Calculated properties

NiAl (space group #221), point defect Ti_{Ni} / DFT-PBEsol (remark: it's magnetic in only some functionals) / m_loc(Ti defect), sign relative to the total moment of the cell 0.00 μ_B